Crystal	Symmetry	Functional	Result
AlIrY₄	F4̄3m	r2SCAN	formation energy from the elements -0.6 eV/atom
C₁₀H₁₀F₂N₂O₄	P2₁	r²SCAN+rVV10	avg. Bader vol. (C) 7.3 Å³; avg. Bader vol. (H) 5.1 Å³; avg. Bader vol. (O) 16.0 Å³; avg. Bader vol. (N) 12.6 Å³; avg. Bader vol. (F) 14.9 Å³